Formula, Symmetry, System, Functional, Result
orthorhombic C4H11NBr2, Pnma, -, r2SCAN+rVV10, ρ 2.05 g/cc; energy above the convex hull of competing phases 135 meV/atom; cohesive energy per atom 3.77 eV/atom
tetragonal WRe, P4/nmm, -, DFT (PBEsol), ρ 20.22 g/cc; energy above the convex hull of competing phases 128 meV/atom; DOS at the Fermi level 0.78 per eV per atom
hexagonal Hf3Ti2BeSb3, P6_3/mcm, no spin, r2SCAN+rVV10, ρ 10.07 g/cc; cohesive energy per atom 5.32 eV/atom; DOS at the Fermi level 0.347 per eV per atom
tetragonal Ga8Bi3Sb5, P-4, -, r2SCAN+rVV10, ρ 6.30 g/cc; cohesive energy per atom 2.99 eV/atom; DOS at the Fermi level 0.003 per eV per atom
HgZnSe2, P4122, -, DFT (r2SCAN), ρ 6.37 g/cc; energy above the convex hull of competing phases 84 meV/atom; cohesive energy per atom 2.22 eV/atom
cubic NiBe2, Fd-3m, -, DFT (r2SCAN), ρ 5.12 g/cc; cohesive energy per atom 4.38 eV/atom; DOS at the Fermi level 0.606 per eV per atom
Hf5Mo9N5, P4/mmm, -, DFT (r2SCAN), ρ 11.75 g/cc; energy above the convex hull of competing phases 6 meV/atom; cohesive energy per atom 6.63 eV/atom; DOS at the Fermi level 0.38 per eV per atom
trigonal CaY2S3, P-3m1, -, DFT (r2SCAN), ρ 4.01 g/cc; energy above the convex hull of competing phases -3 meV/atom; cohesive energy per atom 5.53 eV/atom; DOS at the Fermi level 0.30 per eV per atom
monoclinic CrRh3O6, Pc, -, DFT (r2SCAN), ρ 7.61 g/cc; energy above the convex hull of competing phases 28 meV/atom; cohesive energy per atom 4.94 eV/atom
CaMg18BeSe19S, P3m1, -, r2SCAN+rVV10, ρ 4.13 g/cc; energy above the convex hull of competing phases 30 meV/atom; cohesive energy per atom 3.80 eV/atom
hexagonal MoReN, P6_3mc, -, DFT (PBEsol), ρ 14.28 g/cc; energy above the convex hull of competing phases 72 meV/atom; DOS at the Fermi level 0.30 per eV per atom
hexagonal Ti3Ru3SiP2, P-62m, -, r2SCAN+rVV10, ρ 7.20 g/cc; energy above the convex hull of competing phases 21 meV/atom; cohesive energy per atom 6.28 eV/atom; DOS at the Fermi level 0.59 per eV per atom
rhombohedral ordered ScSe0.5S0.5, R3m, -, DFT (r2SCAN), ρ 4.38 g/cc; energy above the convex hull of competing phases 39 meV/atom; DOS at the Fermi level 0.14 per eV per atom
orthorhombic LuBiCl6, Amm2, -, DFT (r2SCAN), ρ 4.90 g/cc; energy above the convex hull of competing phases 41 meV/atom; cohesive energy per atom 3.62 eV/atom
monoclinic Ba2Ge4Te3Se7, Cc, -, r2SCAN+rVV10, ρ 5.00 g/cc; energy above the convex hull of competing phases 48 meV/atom; cohesive energy per atom 3.70 eV/atom
cubic Tl3TaTe4, I-43m, -, r2SCAN+rVV10, ρ 7.61 g/cc; energy above the convex hull of competing phases 14 meV/atom; cohesive energy per atom 3.53 eV/atom
AlSi8As, R3m, -, DFT (r2SCAN), ρ 2.61 g/cc; energy above the convex hull of competing phases 46 meV/atom; cohesive energy per atom 4.46 eV/atom
BiSb3, R3m, -, DFT (r2SCAN), ρ 7.24 g/cc; energy above the convex hull of competing phases 8 meV/atom; cohesive energy per atom 2.48 eV/atom; DOS at the Fermi level 0.058 per eV per atom
monoclinic Li3Ti4NiPt3In3Sn, Cm, -, r2SCAN+rVV10, ρ 9.11 g/cc; energy above the convex hull of competing phases 35 meV/atom; cohesive energy per atom 4.63 eV/atom
hexagonal ScTc2, P6_3/mmc, -, DFT (r2SCAN), ρ 7.94 g/cc; energy above the convex hull of competing phases 11 meV/atom; cohesive energy per atom 5.83 eV/atom; DOS at the Fermi level 0.90 per eV per atom
rhombohedral MgScS2, R-3m, -, DFT (r2SCAN), ρ 3.13 g/cc; energy above the convex hull of competing phases 91 meV/atom; cohesive energy per atom 4.72 eV/atom; DOS at the Fermi level 0.42 per eV per atom
orthorhombic strontium zincate, Pnma, -, r2SCAN+rVV10, ρ 5.65 g/cc; energy above the convex hull of competing phases -14 meV/atom; cohesive energy per atom 4.69 eV/atom
Sr4SnTe5, C2/m, -, r2SCAN+rVV10, ρ 5.08 g/cc; energy above the convex hull of competing phases 28 meV/atom; cohesive energy per atom 4.04 eV/atom
tetragonal Zr3Zn, P4/nmm, -, DFT (r2SCAN), ρ 6.68 g/cc; energy above the convex hull of competing phases 28 meV/atom; cohesive energy per atom 4.76 eV/atom; DOS at the Fermi level 0.97 per eV per atom